First-principles data

1. MoWB (space group P4/mbm): HISS average volume per atom 12 A^3/atom
2. Cs2ScAgF6 (space group Fm-3m): GGA-PBEsol (remark: doubtful) orientationally averaged effective hole mass (harmonic average) 2.411 mₑ
3. TlGaSSe (space group P63mc), +2.4% uniaxial strain along [11-20]: SCAN0 calculated lowest direct band-gap energy E_dir 1.577 eV
4. RhSn (space group C2/m): WC R at 589 nm 53.26 %, refractive index at a wavelength of 589 nm 3.210, extinction coefficient k at 589 nm 3.122, refractive index at a wavelength of 193 nm 1.483, extinction coefficient k at 193 nm 2.512
5. CoPdO3 (space group R3), R3 ordered phase, 62% dissimilar pairs: MACE-MPA-0 (machine-learned potential) Hill shear modulus 47.64 GPa, E_Hill 130.0 GPa, highest Γ-point phonon frequency of the simulation cell 524.2 cm^-1, energy relative to the ordered R-3 structure 18.88 meV/atom, Poisson's ratio (Hill) 0.365, aggregate compressional wave velocity VP 5.856 km s⁻¹
6. Al7NSb6 (space group I-4m2): GGA-PBEsol ΔHf -0.1 eV/atom
7. GaInPAs (space group Pmm2): GW (G₀W₀@r2SCAN) calculated band gap 1.1 eV
8. Si4H11NO2Te (space group Pmn2_1): MACE-MPA-0+D3(BJ) (machine-learned potential) (remark: doubtful: it relaxed to a cell whose proportions differ from the given one's by over 8%) ΔHf -0.2 eV/atom
9. XeF4 (space group I4/m), at a pressure of 2 GPa: DD-r2SCANH calculated band gap 7.3 eV
10. Sn5SSe4 (space group C2/m): r²SCAN ΔHf -0.4 eV/atom
11. ScNbO4 (space group Cmmm), +1.6% axial strain along [100] at fixed cross-section: GGA-PBEsol (remark: without LO-TO splitting) highest Γ-point phonon frequency 771 cm^-1
12. Nd2MnReGa2 (space group P-4m2): PET-OMat-S (machine-learned potential) average volume per atom 22 A^3/atom